1. GeO2 in non-crystalline form, reaction Ge-O + HBr → Ge-Br + H-O of one molecule with one Ge-O bond, for one 1.74 Å Ge–O bond chosen for its low-energy transition state, attacked Ge coordinated by 4 O, leaving O by 2 Ge, Ge–O–Ge angle 131°: r2SCAN on r2SCAN+rVV10 geometries (remark: barely checked against measurements; a learned potential made the glass; probably about 0.2 eV too low, to judge by coupled cluster on molecules; the attacked bond doesn't fully break; a higher saddle may lie on the way) energy of the transition state with respect to the separated reactants (free molecule and glass) 0.25 eV, activation barrier ΔE‡ referenced to the molecule's most stable precursor state at the bond 0.15 eV
2. non-crystalline SiOCN with 11 atom % H (represented by Si40O40N18C10H14), reaction Si-O + HBr → Si-Br + H-O of one molecule with one Si-O bond, at a typical Si–O–Si linkage of 120°, breaking bond 1.62 Å, target Si bonded to 3 O and 1 N, leaving O to 2 Si: rev-vdW-DF2 on r2SCAN+rVV10 geometries (remark: barely checked against measurements; the glass is a bond-switching model; probably about 0.2 eV too low, to judge by coupled cluster on molecules; the highest of 2 saddles; the attacked bond doesn't fully break; the search may have missed a lower form) energy of the transition state with respect to the separated reactants (free molecule and glass) 2.45 eV, activation barrier ΔE‡ referenced to the molecule's most stable precursor state at the bond 2.89 eV
3. ZrSiO4 in non-crystalline form, reaction Si-O + NH3 → Si-NH2 + H-O of one molecule with one Si-O bond, site selected as typical, Si–O distance 1.64 Å, first shell of 4 O for the attacked Si and 2 Si for the leaving O, Si–O–Si = 120°: r2SCAN+rVV10 (remark: barely checked against measurements; a learned potential made the glass; other bonds change too; probably about 0.2 eV too low, to judge by coupled cluster on molecules; the search is unsure in glasses with a metal; the highest of 2 saddles) energy of the transition state with respect to the separated reactants (free molecule and glass) 1.97 eV
4. amorphous Si2N2O, reaction Si-N + H2S → Si-SH + H-N of one molecule with one Si-N bond, at one 1.87 Å bond picked for a low transition state and for a low product, with the attacked Si bonded to 1 O and 3 N, and the leaving N to 3 Si at angles of 89° and 153° to the bond: r2SCAN+rVV10 (remark: barely checked against measurements; a learned potential made the glass; probably about 0.2 eV too low, to judge by coupled cluster on molecules; a higher saddle may lie on the way) energy of the transition state with respect to the separated reactants (free molecule and glass) 1.45 eV, activation barrier ΔE‡ referenced to the molecule's most stable precursor state at the bond 1.07 eV
5. hydrogenated amorphous silicon, with 10% H (modelled as H12Si108), reaction Si-H + NH3 → Si-NH2 + H2 of one molecule with one Si-H bond, at one 1.51 Å bond picked for a low product, with the attacked Si bonded to 1 H and 3 Si, and the leaving H to 1 Si: r2SCAN on r2SCAN+rVV10 geometries (remark: barely checked against measurements; a learned potential made the glass; some cells of the glass have a lower form; probably about 0.2 eV too low, to judge by coupled cluster on molecules; the highest of 2 saddles) energy of the transition state with respect to the separated reactants (free molecule and glass) 1.04 eV
6. GeSe2 in non-crystalline form, reaction Se-Se + H2 → Se-H + H-Se of one molecule with one Se-Se bond, at one 2.41 Å bond picked for a low transition state, with the attacked Se bonded to 1 Ge and 1 Se, and the leaving Se to 1 Se and 1 Ge at an angle of 96° to the bond: rev-vdW-DF2 on r2SCAN+rVV10 geometries (remark: barely checked against measurements; a learned potential made the glass; probably about 0.2 eV too low, to judge by coupled cluster on molecules) energy of the transition state with respect to the separated reactants (free molecule and glass) 1.29 eV, activation barrier ΔE‡ referenced to the molecule's most stable precursor state at the bond 1.14 eV
7. fluorinated bixbyite Y2O3(111), with 3.1 F per nm², ligand transfer F* + SiHCl(CH3)2 → Cl* + SiHF(CH3)2, which hands Cl to a top Y atom (originally bonded to 3 O and 3 F), 1.94 nm² cell: r2SCAN+rVV10 (remark: this method missed its lab check on barriers) E_TS − E_separated reactants 0.35 eV, activation energy of the reverse reaction, measured from the adsorbed products 1.57 eV
8. amorphous Zn2SiO4, reaction Si-O + H2 → Si-H + H-O of one molecule with one Si-O bond, lowest found in a search over such bonds: r2SCAN+rVV10 (remark: barely checked against measurements; a learned potential made the glass; probably about 0.2 eV too low, to judge by coupled cluster on molecules; the search is unsure in glasses with a metal; reducing the cations instead may be far more favourable; a higher saddle may lie on the way) energy of the transition state with respect to the separated reactants (free molecule and glass) 1.16 eV
9. LaAlO3 in non-crystalline form, reaction Al-O + H2 → Al-H + H-O of one molecule with one Al-O bond, at a representative 1.76 Å Al–O bond, with the attacked Al coordinated by 4 O, and the leaving O by 2 Al and 1 La at 113° and 125° to that bond: r2SCAN on r2SCAN+rVV10 geometries (remark: barely checked against measurements; a learned potential made the glass; other bonds change too; probably about 0.2 eV too low, to judge by coupled cluster on molecules; the search is unsure in glasses with a metal; the attacked bond doesn't fully break) energy of the transition state with respect to the separated reactants (free molecule and glass) 2.30 eV
10. porous organosilicate glass (SiCOH) with two methyl groups to three Si (modelled as Si27C18O45H54), reaction Si-CH3 + HBr → Si-Br + CH4 of one molecule with one Si-CH3 bond, at one 1.84 Å bond picked as typical, with the attacked Si bonded to 3 O and 1 C, and the leaving C to 3 H and 1 Si at angles of 110°, 111° and 111° to the bond: rev-vdW-DF2 on r2SCAN+rVV10 geometries (remark: barely checked against measurements; the glass is a bond-switching model; probably about 0.2 eV too low, to judge by coupled cluster on molecules) energy of the transition state with respect to the separated reactants (free molecule and glass) 1.49 eV, activation barrier ΔE‡ referenced to the molecule's most stable precursor state at the bond 1.88 eV
11. organosilicate glass (SiCOH) with CH3/Si = 1 (Si22C22O33H66 model), reaction Si-O + H2S → Si-SH + H-O of one molecule with one Si-O bond, at a typical Si–O–Si linkage of 133°, breaking bond 1.63 Å, target Si bonded to 3 O and 1 C, leaving O to 2 Si: PBE0-D3(BJ) on r2SCAN+rVV10 geometries (remark: barely checked against measurements; the glass is a bond-switching model; probably about 0.2 eV too low, to judge by coupled cluster on molecules) energy of the transition state with respect to the separated reactants (free molecule and glass) 1.70 eV, activation barrier ΔE‡ referenced to the molecule's most stable precursor state at the bond 1.71 eV
12. Na2Si2O5 in non-crystalline form, reaction Na-O + H2 → Na-H + H-O of one molecule with one Na-O bond, at one 2.34 Å bond picked for a low transition state and for a low product, with the attacked Na bonded to 4 O, and the leaving O to 1 Si and 3 Na at angles of 101°, 104° and 135° to the bond: PBE0-D3(BJ) on r2SCAN+rVV10 geometries (remark: barely checked against measurements; a learned potential made the glass; other bonds change too; probably about 0.2 eV too low, to judge by coupled cluster on molecules; the search is unsure in glasses with a metal; the attacked bond doesn't fully break) energy of the transition state with respect to the separated reactants (free molecule and glass) 0.83 eV, activation barrier ΔE‡ referenced to the molecule's most stable precursor state at the bond 1.00 eV
13. amorphous Hf2Si2O5N2, reaction Hf-O + NH3 → Hf-NH2 + H-O of one molecule with one Hf-O bond, at one 2.33 Å bond picked as typical, with the attacked Hf bonded to 5 O and 2 N, and the leaving O to 1 Si and 2 Hf at angles of 87° and 108° to the bond: PBE0-D3(BJ) on r2SCAN+rVV10 geometries (remark: barely checked against measurements; a learned potential made the glass; other bonds change too; probably about 0.2 eV too low, to judge by coupled cluster on molecules; the search is unsure in glasses with a metal; the attacked bond doesn't fully break) energy of the transition state with respect to the separated reactants (free molecule and glass) 1.50 eV
14. MgSiO3 in non-crystalline form, reaction Si-O + HBr → Si-Br + H-O of one molecule with one Si-O bond, one reaction site chosen for a low transition state: 1.64 Å bond, attacked Si 4-fold coordinated by O, leaving O linked to 2 Si and 1 Mg, making angles of 124° and 130° with the bond: rev-vdW-DF2 on r2SCAN+rVV10 geometries (remark: barely checked against measurements; a learned potential made the glass; other bonds change too; probably about 0.2 eV too low, to judge by coupled cluster on molecules; the search is unsure in glasses with a metal) energy of the transition state with respect to the separated reactants (free molecule and glass) 1.93 eV
15. densified amorphous SiO2, reaction Si-O + H2 → Si-H + H-O of one molecule with one Si-O bond, at one 1.61 Å bond picked as typical, with the attacked Si bonded to 4 O, and the leaving O to 2 Si at an angle of 142° to the bond: PBE0-D3(BJ) on r2SCAN+rVV10 geometries (remark: barely checked against measurements; the glass is a bond-switching model; probably about 0.2 eV too low, to judge by coupled cluster on molecules) energy of the transition state with respect to the separated reactants (free molecule and glass) 2.72 eV, activation barrier ΔE‡ referenced to the molecule's most stable precursor state at the bond 2.69 eV
16. La2Si2O7 in non-crystalline form, reaction Si-O + H2 → Si-H + H-O of one molecule with one Si-O bond, lowest among the bonds of this kind examined: PBE0-D3(BJ) on r2SCAN+rVV10 geometries (remark: barely checked against measurements; a learned potential made the glass; probably about 0.2 eV too low, to judge by coupled cluster on molecules; the search is unsure in glasses with a metal; the attacked bond doesn't fully break) energy of the transition state with respect to the separated reactants (free molecule and glass) 1.07 eV